crystal & system & method & remark & result \\
\hline
NH$_2$/NH-terminated β-Si$_3$N$_4$(0001) (6.0 NH$_2$/nm², 6.0 NH/nm²) & etch step (*N)2SnF2 + HF(g) + H2O(g) → (*N)SnF3···*NH + H2O(g) (HF adding across the Sn-N back bond, with H2O as the proton's relay; once the site has reacted with 1 HF; Sn in place of the reacting Si atom; the site also has a dative bond to *NH2), supercell cross-section 1.50 nm² & r2SCAN+rVV10 & this method missed its lab check on barriers & transition-state energy minus the sum of the isolated reactant energies -0.92 eV; reverse activation barrier with respect to the adsorbed final state 0.72 eV; overall activation energy (maximum energy rise from any state to any later state, desorption included) 0.68 eV \\
amorphous ZrO2 & reaction Zr-O + H2S → Zr-SH + H-O of one molecule with one Zr-O bond, at one 2.04 Å bond picked as typical, with the attacked Zr bonded to 6 O, and the leaving O to 3 Zr at angles of 106° and 142° to the bond & PBE0-D3(BJ) on r2SCAN+rVV10 geometries & barely checked against measurements; a learned potential made the glass; other bonds change too; probably about 0.2 eV too low, to judge by coupled cluster on molecules; the search is unsure in glasses with a metal; the attacked bond doesn't fully break & E$_{TS}$ (vs. free gas + empty glass) 2.71 eV; energy barrier relative to the most stable pre-reaction complex at the bond 0.74 eV \\
porous organosilicate glass (SiCOH) with two methyl groups to three Si (modelled as Si27C18O45H54) & reaction Si-CH3 + H2S → Si-SH + CH4 of one molecule with one Si-CH3 bond, at one 1.84 Å bond picked as typical, with the attacked Si bonded to O at 1.62, O at 1.62, O at 1.64 and C at 1.84 Å, and the leaving C to H at 1.09, H at 1.09, H at 1.10 and Si at 1.84 Å at angles of 111°, 111° and 111° to the bond & rev-vdW-DF2 on r2SCAN+rVV10 geometries & barely checked against measurements; the glass is a bond-switching model; probably about 0.2 eV too low, to judge by coupled cluster on molecules & E$_{TS}$ (vs. free gas + empty glass) 2.18 eV; energy barrier relative to the most stable pre-reaction complex at the bond 2.52 eV \\
fluorosilicate glass (SiOF) with 7% F (modelled as Si36F8O68) & reaction Si-F + H2S → Si-SH + HF of one molecule with one Si-F bond, mean over 3 typical bonds & PBE0-D3(BJ) on r2SCAN+rVV10 geometries & barely checked against measurements; the glass is a bond-switching model; probably about 0.2 eV too low, to judge by coupled cluster on molecules & E$_{TS}$ (vs. free gas + empty glass) 1.80 eV; energy barrier relative to the most stable pre-reaction complex at the bond 1.86 eV \\
a-Ta$_3$N$_5$ & reaction Ta-N + H2 → Ta-H + H-N of one molecule with one Ta-N bond, reaction at one typical 2.01 Å bond, where the attacked Ta has 6 N ligands and the departing N binds 4 Ta at 87°, 94° and 152° to that bond & rev-vdW-DF2 on r2SCAN+rVV10 geometries & barely checked against measurements; a learned potential made the glass; probably about 0.2 eV too low, to judge by coupled cluster on molecules; the search is unsure in glasses with a metal; the attacked bond doesn't fully break & E$_{TS}$ (vs. free gas + empty glass) 1.87 eV; energy barrier relative to the most stable pre-reaction complex at the bond 1.49 eV \\
a-Ga$_2$O$_3$ & reaction Ga-O + NH3 → Ga-NH2 + H-O of one molecule with one Ga-O bond, on average for 3 bonds taken as representative & PBE0-D3(BJ) on r2SCAN+rVV10 geometries & barely checked against measurements; a learned potential made the glass; probably about 0.2 eV too low, to judge by coupled cluster on molecules; the search is unsure in glasses with a metal; at some sites the attacked bond doesn't fully break; a higher saddle may lie on the way; at some sites it includes a lasting rearrangement of the glass & E$_{TS}$ (vs. free gas + empty glass) 2.26 eV \\
a-HfSiO$_4$ & reaction Si-O + CH3OH → Si-OCH3 + H-O of one molecule with one Si-O bond, at one typical 1.66 Å bond of the attacked SiO4 unit, leaving O shared by 1 Si and 2 Hf, its other bonds at 100° and 101° to this one & r2SCAN+rVV10 & barely checked against measurements; a learned potential made the glass; probably about 0.2 eV too low, to judge by coupled cluster on molecules; the search is unsure in glasses with a metal; the highest of 2 saddles; a higher saddle may lie on the way & E$_{TS}$ (vs. free gas + empty glass) 1.60 eV \\
a-La$_2$Si$_2$O$_7$ & reaction La-O + H2S → La-SH + H-O of one molecule with one La-O bond, minimum over the sampled bonds of this type & r2SCAN on r2SCAN+rVV10 geometries & barely checked against measurements; a learned potential made the glass; probably about 0.2 eV too low, to judge by coupled cluster on molecules; the search is unsure in glasses with a metal; the molecule may have easier ways to react; the attacked bond doesn't fully break & E$_{TS}$ (vs. free gas + empty glass) -0.06 eV \\
amorphous hydrogenated silicon carbide (a-SiC:H) containing 42 at.% hydrogen (Si$_{40}$C$_{44}$H$_{60}$ model) & reaction Si-CH3 + CH3OH → Si-OCH3 + CH4 of one molecule with one Si-CH3 bond, single typical site, bond length 1.89 Å, first shell of target Si: 4 C, of leaving C: 3 H and 1 Si, angles to the bond at C: 111°, 111°, 112° & r2SCAN+rVV10 & barely checked against measurements; the glass is a bond-switching model; probably about 0.2 eV too low, to judge by coupled cluster on molecules & E$_{TS}$ (vs. free gas + empty glass) 2.63 eV; energy barrier relative to the most stable pre-reaction complex at the bond 2.17 eV \\
a-Al$_3$O$_3$N & reaction Al-O + NH3 → Al-NH2 + H-O of one molecule with one Al-O bond, on average for 3 bonds taken as representative & rev-vdW-DF2 on r2SCAN+rVV10 geometries & barely checked against measurements; a learned potential made the glass; probably about 0.2 eV too low, to judge by coupled cluster on molecules; the search is unsure in glasses with a metal; at some sites the attacked bond doesn't fully break; at some sites it includes a lasting rearrangement of the glass; at some sites a higher saddle may lie on the way & E$_{TS}$ (vs. free gas + empty glass) 3.39 eV \\
amorphous SiBCN with 8% H (modelled as Si28B24N54C8H10) & reaction B-N + HBr → B-Br + H-N of one molecule with one B-N bond, at one 1.44 Å bond picked as typical, with the attacked B bonded to 2 N and 1 C, and the leaving N to 2 B and 1 Si at angles of 98° and 129° to the bond & rev-vdW-DF2 on r2SCAN+rVV10 geometries & barely checked against measurements; the glass is a bond-switching model; this glass's gap and easiest reactions may be those of defects; probably about 0.2 eV too low, to judge by coupled cluster on molecules; the attacked bond doesn't fully break & E$_{TS}$ (vs. free gas + empty glass) 2.29 eV; energy barrier relative to the most stable pre-reaction complex at the bond 0.20 eV \\
a-Hf$_2$Si$_2$O$_5$N$_2$ & reaction Si-N + HCl → Si-Cl + H-N of one molecule with one Si-N bond, for one typical Si–N bond of length 1.72 Å, Si bound to 2 O and 2 N, departing N bound to 3 Si, Si–N–Si angles of 109° and 128° to this bond & r2SCAN on r2SCAN+rVV10 geometries & barely checked against measurements; a learned potential made the glass; other bonds change too; probably about 0.2 eV too low, to judge by coupled cluster on molecules; the search is unsure in glasses with a metal; the attacked bond doesn't fully break & E$_{TS}$ (vs. free gas + empty glass) 2.45 eV \\
amorphous SiO$_2$ with one OH group per six Si atoms (Si$_{36}$O$_{75}$H$_6$ model) & reaction Si-O + H2S → Si-SH + H-O of one molecule with one Si-O bond, for one 1.63 Å Si–O bond chosen for its low-energy transition state, attacked Si coordinated by 4 O, leaving O by 2 Si, Si–O–Si angle 136° & r2SCAN+rVV10 & barely checked against measurements; the glass is a bond-switching model; probably about 0.2 eV too low, to judge by coupled cluster on molecules & E$_{TS}$ (vs. free gas + empty glass) 0.95 eV; energy barrier relative to the most stable pre-reaction complex at the bond 1.38 eV \\
a-SrTiO$_3$ & reaction Sr-O + NH3 → Sr-NH2 + H-O of one molecule with one Sr-O bond, one site picked for a low TS, d(Sr–O) = 2.54 Å, CN(attacked Sr) = 6 O, CN(leaving O) = 1 Ti + 3 Sr, angles to the bond at O = 98°, 109°, 133° & r2SCAN on r2SCAN+rVV10 geometries & barely checked against measurements; a learned potential made the glass; other bonds change too; probably about 0.2 eV too low, to judge by coupled cluster on molecules; the search is unsure in glasses with a metal; the attacked bond doesn't fully break & E$_{TS}$ (vs. free gas + empty glass) 0.50 eV; energy barrier relative to the most stable pre-reaction complex at the bond 0.54 eV \\
SiN:H (Si-rich, amorphous, H content 13 at.%, model Si$_{52}$N$_{56}$H$_{16}$) & reaction Si-H + HBr → Si-Br + H2 of one molecule with one Si-H bond, H bound to 1 Si is displaced from Si with 2 H and 2 N ligands, at a single representative 1.49 Å bond & PBE0-D3(BJ) on r2SCAN+rVV10 geometries & barely checked against measurements; the glass is a bond-switching model; probably about 0.2 eV too low, to judge by coupled cluster on molecules & E$_{TS}$ (vs. free gas + empty glass) 1.12 eV; energy barrier relative to the most stable pre-reaction complex at the bond 0.31 eV \\
a-WO$_3$ & reaction W-O + H2S → W-SH + H-O of one molecule with one W-O bond, at one 1.7 Å bond picked for a low product, with the attacked W bonded to 4 O, and the leaving O to 1 W & r2SCAN+rVV10 & barely checked against measurements; a learned potential made the glass; its cells are open ones, with large voids; probably about 0.2 eV too low, to judge by coupled cluster on molecules; the search is unsure in glasses with a metal; the attacked bond doesn't fully break & E$_{TS}$ (vs. free gas + empty glass) 0.44 eV \\
a-ZnSnO$_3$ & reaction Zn-O + H2 → Zn-H + H-O of one molecule with one Zn-O bond, single typical site, bond length 2.06 Å, first shell of target Zn: 5 O, of leaving O: 2 Sn and 2 Zn, angles to the bond at O: 104°, 109°, 110° & PBE0-D3(BJ) on r2SCAN+rVV10 geometries & barely checked against measurements; a learned potential made the glass; probably about 0.2 eV too low, to judge by coupled cluster on molecules; the search is unsure in glasses with a metal; reducing the cations instead may be far more favourable; the attacked bond doesn't fully break; a higher saddle may lie on the way & E$_{TS}$ (vs. free gas + empty glass) 1.64 eV; energy barrier relative to the most stable pre-reaction complex at the bond 0.90 eV \\
hydroxylated monoclinic-phase HfO$_2$($\bar{1}$11) slab with 2.3 on-top OH, 2.3 bridging OH and 2.3 H$_2$O per nm² & reaction O-H* + AlMe2(OiPr) → O-AlMe(OiPr)* + CH4 (first ligand exchange), periodic surface cell, 1.31 nm² & HSE06-D3(BJ)//r2SCAN+rVV10 & r2SCAN+rVV10 missed its lab check on barriers & ΔE‡ measured from the infinitely separated reactants -1.87 eV; E$_b$,rev referenced to the adsorbed products 2.42 eV \\
hydrogenated amorphous silicon, with 10% H (modelled as H12Si108) & reaction Si-H + HCl → Si-Cl + H2 of one molecule with one Si-H bond, at one 1.5 Å bond picked as typical, with the attacked Si bonded to H at 1.50, Si at 2.38, Si at 2.39 and Si at 2.41 Å, and the leaving H to 1 Si & r2SCAN on r2SCAN+rVV10 geometries & barely checked against measurements; a learned potential made the glass; some cells of the glass have a lower form; probably about 0.2 eV too low, to judge by coupled cluster on molecules & E$_{TS}$ (vs. free gas + empty glass) 1.53 eV \\
a-GeS$_2$ & reaction S-S + HBr → S-Br + H-S of one molecule with one S-S bond, at one 2.06 Å bond picked as typical, with the attacked S bonded to 2 S, and the leaving S to 1 S and 1 Ge at an angle of 96° to the bond & r2SCAN+rVV10 & barely checked against measurements; a learned potential made the glass; probably about 0.2 eV too low, to judge by coupled cluster on molecules & E$_{TS}$ (vs. free gas + empty glass) 1.39 eV; energy barrier relative to the most stable pre-reaction complex at the bond 1.49 eV \\
clean GaN(10$\bar{1}$0) with one Si atom substituted at the nearest same-type surface site not bonded to the reaction site & reaction NH3(g) → NH2* + H* (dissociative adsorption; NH2 goes to the Ga atom and H to the N atom) at two bonded surface atoms (bare Ga and bare N), periodic surface cell, 1.32 nm² & RPBE//r2SCAN+rVV10 & r2SCAN+rVV10 missed its lab check on barriers & ΔE‡ measured from the infinitely separated reactants -0.28 eV; reverse reaction barrier 1.22 eV \\
a-SiO$_2$ after densification & reaction Si-O + HCl → Si-Cl + H-O of one molecule with one Si-O bond, for one 1.65 Å Si–O bond chosen for its low-energy transition state, attacked Si coordinated by 4 O, leaving O by 2 Si, Si–O–Si angle 116° & PBE0-D3(BJ) on r2SCAN+rVV10 geometries & barely checked against measurements; the glass is a bond-switching model; probably about 0.2 eV too low, to judge by coupled cluster on molecules & E$_{TS}$ (vs. free gas + empty glass) 0.76 eV; energy barrier relative to the most stable pre-reaction complex at the bond 1.15 eV \\